First-principles data

HSE predicts that a neutral vacancy on the lanthanum sublattice in tetragonal Cu2LaO4 [No. 88] (28-atom supercell) has a N(E) within ~0.4 eV of E_F of 0.057 states/eV per atom, a spin polarization ratio near the Fermi energy of 98.71 %, a total magnetic moment per cell of 1 μB and a highest spin magnetic moment among all atomic sites of 0.305 μB. DFT-LDA predicts that neutral hydrogen at an interstitial site in tetragonal AlNi4Ca2Si3 [No. 115] (30-atom supercell) has a N(E) within ~0.4 eV of E_F of 0.583 states/eV per atom. vdW-DF-cx gives monoclinic WCrN2 [No. 8] a N(E) within ~0.4 eV of E_F of 0.442 states/eV per atom and a highest spin magnetic moment among all atomic sites of 2.293 μB. HSE predicts that mercury substituting for indium in cubic In2Au [No. 225] (on 1 of 16 sublattice sites) has a N(E) within ~0.4 eV of E_F of 0.288 states/eV per atom. GGA-PBEsol gives a neutral Nb vacancy (next to 5 Nb and 3 Ta) in Ta2Nb5 [C2/m] (28-atom cell) a N(E) within ~0.4 eV of E_F of 1.267 states/eV per atom. r²SCAN gives Li substituting for Fe in NaFeH3 [P63/mmc] (1 in 6) a N(E) within ~0.4 eV of E_F of 0.222 states/eV per atom, a spin polarization ratio near the Fermi energy of -99.04 %, a total magnetic moment per cell of 9 μB and a highest spin magnetic moment among all atomic sites of 3.086 μB. r²SCAN+D3(BJ) gives a neutral vacancy on the silver sublattice in tetragonal InAgAu [No. 107] (27-atom supercell) a N(E) within ~0.4 eV of E_F of 0.313 states/eV per atom. r²SCAN+SOC predicts that Ti substituting for Mo in Mo2C [P-31m] (1 in 18) has a N(E) within ~0.4 eV of E_F of 0.585 states/eV per atom.